Simulation summary

compound & functional & remark & result \\
\hline
2:3:1 amorphous In-Ga-Zn oxide (In:Ga:Zn atomic ratio) & DFT-r2SCAN & a learned potential made the glass & percentage of Zn atoms with coordination number 3 2 %; percentage of Zn atoms with coordination number 4 66 %; percentage of Zn atoms with coordination number 5 31 %; percentage of Zn atoms with coordination number 6 1 % \\
loss of one N(CH$_{3}$)$_{2}$ ligand from Al(N(CH$_{3}$)$_{2}$)2I* to form Al(N(CH$_{3}$)$_{2}$)I* and N(CH$_{3}$)$_{2}$* on aluminum-terminated Al$_{3}$Ta(110) & rev-vdW-DF2 & this method missed its lab check & transition-state energy relative to the adsorbed reactant 0.95 eV; transition-state energy relative to the gas-phase reactant -2.26 eV \\